Computed values

Crystal	System	Functional	Remark	Adsorption energy difference from the bare surface (positive if weaker) [eV]
MoOCl3* on CH3-precovered Mo(110), 7.1 CH3 nm⁻²	surface cell area 1.12 nm²	rev-vdW-DF2	this method missed its lab check on clean surfaces; the layer rearranges into a higher form than its reference, and a lower one may exist; an adsorbed state may be short-lived; it may split as it lands	2.62
SiHCl3/NiSi(111) adsorption system (Ni/Si-terminated, 7.8 Ni/nm² preadsorbed)	surface cell area 1.16 nm²	r²SCAN+rVV10//rev-vdW-DF2	the same calculation in rev-vdW-DF2 missed its lab check on clean surfaces; an adsorbed state may be short-lived; it may split as it lands; it binds differently on the clean surface	-1.50